DFT results

When triclinic Ga3AlO6 in P-1 is calculated with r2SCAN meta-GGA (remark: without LO-TO splitting), the highest zone-center phonon frequency is 780 cm-1.